1. Ni on Mo's site beside an adatom of H in free-standing monolayer 2H-MoS2: DFT-HSE06 (remark: such sites, shapes and spins missed their lab check) dNN(Ni–S), q = 0 2.20 Å, net Bader charge of Ni in the 0 charge state 0.52 e, dNN(H–S), q = 0 1.35 Å, vertical height of H above the outermost atomic layer of the monolayer, charge state 0 1.15 Å, net Bader charge of H in the 0 charge state 0.01 e, net magnetic moment from spin at q = -1 0.0 μB